r2SCAN meta-GGA predicts that the 11 O atoms (those within 4 Å of the defect) at an O vacancy (charge 0; the missing O was bonded to 3 In; nearest metals In at 1.9 Å, In at 2.0 Å, In at 2.1 Å, Zn at 2.9 Å and Ga at 3.4 Å) in a-InGaZnO4 (cooling rate 3 K/ps) (remark: not checked against measurements; a learned potential made the glass) has a mean initial-state chemical shift in O 1s binding energy with respect to the same sites in the defect-free host of 0.07 eV.